When a Zn-for-Ni substitution (site 3 of 4) in Fe2Pt5Ni7 [P4/mmm, No. 123] (dopant: Zn, 7.14%) is calculated with DFT-r2SCAN, the cell parameter a is 2.718 angstrom, the lattice parameter c is 24.08 angstrom, the average nearest-neighbor distance at the 12-coordinate dopant site is 2.665 angstrom and the change in average atomic volume is 0.512 %. We ran DFT-r2SCAN on ordered Ta0.75Nb0.25W [Pmmm, No. 47] and found that its cell parameter a is 3.225 angstrom, its lattice constant b is 4.565 angstrom and its lattice parameter c is 9.127 angstrom.